DFT results

- ScAlO₃ perovskite, wavelength: 193, thickness: 2000, diameter: 50, bias: 3, gap: HSE06, bands: semilocal, hole mobility: 49: HSE06, without spin-orbit coupling (remark: with an input set by hand) calculated photodiode band gap 6.57 eV
- Br1 Sc1 Te1 (#59): HSE06, with r2SCAN's spin-orbit correction calculated photodiode band gap 1.27 eV
- SiSe (P21/c), wavelength: 800, thickness: 600, diameter: 5, bias: 1.2, gap: HSE06, bands: hse06: HSE06, with r2SCAN's spin-orbit correction calculated photodiode band gap 1.02 eV
- barium zinc oxide (Ba₃ZnO₄) (#167): HSE06, with r2SCAN's spin-orbit correction calculated photodiode band gap 3.47 eV
- orthorhombic InVO₄: HSE06, with r2SCAN's spin-orbit correction calculated photodiode band gap 4.71 eV
- NaZnAs (P4/nmm): HSE06, with r2SCAN's spin-orbit correction calculated photodiode band gap 1.06 eV
- MgZnS2 (Pna21), wavelength: 355, thickness: 2000, diameter: 80, bias: 5, gap: HSE06, bands: semilocal: HSE06, without spin-orbit coupling calculated photodiode band gap 3.97 eV
- sodium indium aluminum telluride (Na₂InAlTe₄) (#82): HSE06, with r2SCAN's spin-orbit correction calculated photodiode band gap 2.38 eV